crystal & space group & method & total energy with respect to the P312 structure [meV atom⁻¹] \\
\hline
CaTcF₆ & R-3, rhombohedral & r²SCAN & -9.02 \\